Calculated properties

amorphous In-Ga-Zn oxide (In:Ga:Zn = 1:3:6), O atom (bonded to 2 Ga and 1 Zn; 3.61 Å from the defect) at interstitial H (charge +1; as a hydroxyl; nearest metals Zn at 2.5 Å, Ga at 2.7 Å, In at 2.8 Å, Zn at 3.0 Å and Zn at 3.1 Å) by r²SCAN (remark: such values missed their lab check; a learned potential made the glass) => electric quadrupole coupling constant C_Q of the O-17 nucleus 5.90 MHz, asymmetry parameter η of the electric field gradient tensor 0.38
monoclinic ZrO2, O-site As, threefold O site, charge +5, As relaxed off the site, like an interstitial beside a vacancy by r²SCAN => interatomic distance between As and the 4th nearest of the oxygen atoms neighboring it or its starting position 1.98 angstrom, radial force constant for the 4th shortest As–O contact (counting O atoms neighbouring As or its unrelaxed site) 1.5 eV/Å², closest As···Zr contact distance among Zr atoms adjacent to As or to its site before relaxation 2.64 angstrom, radial force constant for the shortest As–Zr contact (counting Zr atoms neighbouring As or its unrelaxed site) 11.1 eV/Å², interatomic distance between As and the 5th nearest of the oxygen atoms neighboring it or its starting position 2.98 angstrom, radial force constant for the 5th shortest As–O contact (counting O atoms neighbouring As or its unrelaxed site) 0.1 eV/Å²
gas-phase abstraction reaction of F atoms with GeH4 to give GeH3 and HF by PW6B95-D3(BJ)//ωB97X-D3(BJ) => enthalpy of reaction at 298 K -203.6 kJ/mol
In vacancy close to the interface between Al2O3 and the In-terminated InP(001) surface, 6.5 Å into the InP from interface 1, the upper cation-terminated (001) face of InP against Al2O3, at a site bonded to 4 P by HSE06 (remark: one site in one model; a metastable level; the defect moves or rebonds away from this site; this method missed its lab check) => ε(-1/-2) − E_VBM, InP 0.97 eV, (-1/-2) charge transition level below the CBM of InP 0.36 eV, defect level (-1/-2) above E_V of a-Al2O3 2.74 eV, depth of the (-1/-2) defect level below the conduction band edge of amorphous Al2O3 2.70 eV
c-BP, Au interstitial by G0W0@r²SCAN + r²SCAN relaxation energies (remark: a lower state may be missing; spin-orbit coupling matters here, and is left out; less sure for a partly filled d or f shell; not converged with the cell's size; not checked against measurements) => ε(0/+) − E_v 1.53 eV
reaction Rh(EtCp)(cod)* → Rh(cyclo[CH2CH2CHCHCH2CHCHCH])(EtCp)* + H* on Rh(211) precovered with 7.9 NH per nm², 1.78 nm² cell, cod: 1,5-cyclooctadiene by harmonic transition-state theory on r²SCAN+rVV10//rev-vdW-DF2 (remark: the same calculation in rev-vdW-DF2 missed its lab check on clean surfaces' barriers; the slab's lower magnetic state isn't used; may be too fast, as any rise to the separated fragments isn't counted) => log10 k_f(200 °C) in s⁻¹ 4.1, log10 k_f(300 °C) in s⁻¹ 5.6, log10 k_f(400 °C) in s⁻¹ 6.6
interstitial H near the interface of Al2O3 on Ge(001), 6.8 Å into the Ge from interface 2, the lower (001) face of Ge against Al2O3, bonded to 2 Ge at charge +1, bonded to 1 Ge at charge -1 by HSE06 (remark: one site in one model; a metastable level; not converged with the cell's size; this method missed its lab check; includes rebonding) => mass-weighted distortion ΔQ (0/-1) 8.6 amu^½ Å
Sn-doped rocksalt ZnO with Sn on 4.17% of cation sites and charge-compensating cation vacancies on 4.17%, stress-free, one quasi-random Zn44Sn2O48 cell by PBEsol (remark: not checked against measurements) => a lattice parameter 4.279 angstrom
NiSi2 [Fm-3m, No. 225], Si-site Co by r²SCAN (remark: not checked against measurements) => heat of solution of cobalt (references: bulk Co and bulk Si) -0.29 eV
non-crystalline In-Zn oxide of metal composition In:Zn = 5:1, In atom (bonded to 6 O; 3.07 Å from the defect) at interstitial H (charge +1; as a hydroxyl; nearest metals Zn at 2.5 Å, In at 2.6 Å, In at 2.7 Å, In at 2.9 Å and In at 3.1 Å) by r²SCAN (remark: such values missed their lab check, which had only other elements; a learned potential made the glass) => ¹¹⁵In NQCC (C_Q) 150 MHz, asymmetry parameter η of the electric field gradient tensor 0.70
non-crystalline In-Ga oxide of metal composition In:Ga = 1:5, Ga atom (bonded to 4 O; to 5 O without the defect; 3.08 Å from the defect) at an O vacancy (charge +2; the missing O was bonded to 3 Ga; nearest metals Ga at 2.1 Å, Ga at 2.4 Å, Ga at 3.0 Å, Ga at 3.1 Å and Ga at 3.6 Å) by LAK on r²SCAN geometries (remark: such values missed their lab check; a learned potential made the glass; includes a lasting rearrangement of the glass) => NQCC C_Q for Ga-71 -8.0 MHz
TiN/o-HfO2/TiN stack in short circuit ((001)-oriented Pca2_1 film, Ti-terminated (111) electrodes), 8 cation planes thick, rock-salt TiN strained to fit the film, abrupt single-domain model, polarization counted from cubic fluorite, with 1/2 F added for each outermost cation at its top interface by PBEsol on r²SCAN+rVV10 geometries (remark: not checked against measurements) => Δ[(φ_n,top + φ_n,bottom)/2] between polarization states (up − down) -0.33 eV, areal energy difference ΔE/A (polarised up minus polarised down) -0.20 J/m2
bond scission in Al(CH3)2Cl* to give Al(CH3)Cl* and CH3* on Al-terminated Al3Ti(110) with a pre-existing Br adlayer of 8.6 atoms per nm², 1.4 nm² cell by r²SCAN+rVV10//rev-vdW-DF2 (remark: the same calculation in rev-vdW-DF2 missed its lab check on clean surfaces' barriers; the layer has a lower arrangement that the search missed; counts from the reactant's rearranged layer; the top may be too high, as its layer is in a higher form than the reactant's; may include a further rebuilding of the surface; a lower path, on which other bonds change too, may exist; only an estimate, as no saddle converged) => E_TS − E(gas-phase reactant) 3.91 eV
initially bare monoclinic HfO2(-111), then modified (O replaced by 2 Cl: 5.3 per nm²), recoil ejection of HfCl3 from the surface, kick along the outward normal to the group HfCl3 as a whole, which has 3 Hf-Cl bonds to the surface and whose Hf lies 1.59 Å below the highest atom, 1.31 nm² cell at 0 K, one trajectory after a recoil of 1.694 eV by r²SCAN molecular dynamics (remark: may be off, as the trajectory didn't conserve energy well) => ejection angle from the surface normal as the HfCl4 clears the surface 21 degrees, in-plane translational energy of HfCl4 on leaving the surface 0.02 eV, internal (rotational + vibrational) kinetic energy of the ejected HfCl4 as it comes clear 0.11 eV, E_k(slab) when the HfCl4 gets clear of the surface 0.25 eV, largest substrate-atom displacement u_max at the instant the emitted HfCl4 gets clear 0.55 angstrom
bilayer of α-In2Se3-type In2S3 (fourfold side down) on α-In2Se3-type In2S3 (fourfold side up) in AcBbA AbBcA stacking, at +2% biaxial strain, sites lettered from the bottom, anions in capitals by rev-vdW-DF2 (remark: not checked against measurements; a layer's own planes slip at some shifts, so it may keep its form only by symmetry) => E_rel w.r.t. AcBbA BcCaB stacking 99.31 meV per unit cell, perpendicular distance between facing atomic planes of neighbouring layers 3.743 angstrom
amorphous SiO2 with 2.1 OSiMe3 and 2.1 OH per nm², etch step (*O)3Si(OSi(CH3)3) + HF(g) + H2O(g) → (*O)2SiF(OSi(CH3)3) + *OH + H2O(g) (HF breaking the Si-O back bond, with H2O as the proton's relay), at the Si that starts bonded to O at 1.59, O at 1.61, O at 1.65 and O at 1.65 Å, whose 1.61 Å bond breaks, 1.45 nm² cell by rev-vdW-DF2//r²SCAN+rVV10 (remark: r2SCAN+rVV10 missed its lab check on barriers; a better way to the gas may need less; one patch of a glass that a learned potential made; one site of one small amorphous model; the saddle covers only part of the step) => overall barrier height (greatest energy of any state above any preceding one, desorption steps included) 0.93 eV
second intermediate in the aqueous cleavage of the Si-Si bond of SiF3-SiH(SiH3)2 (a cluster model of silicon) by HF, 3 further explicit waters, etchant at 1 mol/L, associative path; at this point: with the bond broken and a new group on the center by B3LYP-D4/C-PCM => length of the Si–Si bond to the leaving group 3.769 angstrom
thermal ALD of Ru on Ru(10-15) from Ru(Me-amd)2(CO)2, then Si2H6, doses: 10 Pa for 2 s then 100 Pa for 10 s, with 5 s purges, Me-amd: N,N'-dimethylacetamidinate by a mean-field microkinetic model on RPBE//rev-vdW-DF2 (worse than guessing on published processes) (remark: this model missed its lab check; every site acts as a step edge in the model; the precursor already loosens a ligand as it lands; the model has no sink for the precursor's carbon, so any that stays limits growth; saturation is unsure, as dense layers rebuild the surface; self-limited growth, with solid Ru2Si3 favoured; not yet steady; growth that counts as self-limited may still rise with the dose) => net Ru loading per cycle at T = 300 °C 0.79 atoms/nm²
α-Ge, Cr interstitial, at the measured lattice, charge +1, spin 5/2, about Td symmetry, nucleus: Ge with 4 Ge at 2.45 Å, 4.71 Å from the atom with the most spin, mean of 12 alike by HSE06 (remark: the isotropic part lacks core polarization) => isotropic ⁷³Ge hyperfine constant -1.38 MHz, b(⁷³Ge) (hyperfine tensor with A∥ = a + 2b) -0.05 MHz
the gas-phase oxidative addition MoHCp(CO)2 + Si2H6 → MoH(SiH3)2Cp(CO)2 by ωB97M-V//ωB97X-D3(BJ) (remark: this method missed its lab check on activation energies) => Δ‡H at 298 K (singlet PES, referenced to separated reactants) -34.7 kJ/mol
Si(100)-(2×1):H with H–Si–Si–H dimers, surface Si atom (bonded to 3 Si, and to Sb of the adsorbate; level with the adsorbate-free surface's top heavy atom) beside the adsorbed product of the step Si-H* + SbCl3 → Si-SbCl2* + HCl, coverage 0.85 per nm² by r²SCAN+rVV10 (remark: the product may have lower forms) => smallest bonded Si–Si distance 2.35 angstrom, longest Si-Si bond distance 2.41 angstrom, Si–Sb bond length to the adsorbate 2.63 angstrom
Se-doped InN (P63mc, 6.25% of N sites substituted, 2.0×10²¹ cm⁻³), periodic array of neutral dopants, at the undoped r2SCAN lattice, no spin-orbit coupling by TASK on r²SCAN geometries (remark: not checked against measurements) => E_F − E_C (rigid-band approximation, undoped host at the same electron concentration) 2.061 eV, electronic density of states at E_F from the undoped band structure, rigidly filled with the same number of conduction electrons 2.7e+21 per eV per cm³
Zr-doped GaN (P63mc, 6.25% of Ga sites substituted, 2.7×10²¹ cm⁻³), periodic array of neutral dopants, at the undoped r2SCAN lattice, no spin-orbit coupling by r²SCAN (remark: not checked against measurements; the band is ill-defined, so it's taken as rigid; dopant states pin the Fermi level, so the carrier count is an estimate) => electron Fermi energy referenced to the conduction band edge 1.557 eV
silicon nitride wet-etch step in which water, aided by H3PO4, cleaves the Si-N bond of the model cluster Si(OH)3-NHSi(NH2)3 in aqueous solution, 3 further explicit waters, etchant at 1 mol/L, associative path by r²SCAN-D4/SMD//B3LYP-D4 (remark: this method missed its lab check; the change with temperature is unreliable; ωB97M-V's Si-N barriers are far below those from measured etch rates) => log10 k (Eyring, per bond, k in s⁻¹, 80 °C, 1 M etchant) 3.9, log10 k (Eyring, per bond, k in s⁻¹, 160 °C, 1 M etchant) 5.5